Calculated properties

crystal & space group & functional & volume per atom [Å³ per atom] \\
\hline
Na4BaSi2Se6 & C2 & r2SCAN+rVV10 & 26.0 \\
CaInGaF6 & P312 & r²SCAN & 17.4 \\
K3LaSc2Te6 & C2/m & r2SCAN+rVV10 & 34.2 \\
Li3GdSb2 & P-3m1 & r²SCAN & 21.6 \\
La2ZnGa2 & C2/m & r²SCAN & 24.6 \\
Sr2MgGeN & P4/mmm & r²SCAN & 23.3 \\
Hg2AsBr & Pmma & r2SCAN+rVV10 & 29.9 \\
Zr2TiAgN & P4/mmm & r²SCAN & 16.6 \\
Cs3Sn4Cl12 & Im-3m & r2SCAN+rVV10 & 33.6 \\
CsBa2YCl8 & P2/m & r2SCAN+rVV10 & 32.0 \\
C10H8FeN4O2 & P-1 & r2SCAN+rVV10 & 10.2 \\
V2O2(CN2) & P-3m1 & r²SCAN & 10.2 \\